vacuum-separated ZrO2 (010) slab containing 6 cation planes and constructed from the non-centrosymmetric orthorhombic structure (space group Pca2_1), P ∥ c, bare 2×1 slab cell, 2 Y-for-Zr substitution(s) and 1 O vacancy per 54 Å², dopants mid-film by r2SCAN+rVV10 (remark: not checked against measurements; the doped film is only metastable) => mean effective coordination number of Y 7.05, mean bond length of Y 2.301 Å, mean Bader charge of Y 2.25 e, shortest distance from Y to Y 4.88 Å, shortest distance from Y to O vacancy 1.78 Å, mean change in the bond vectors far from the dopants 0.11 Å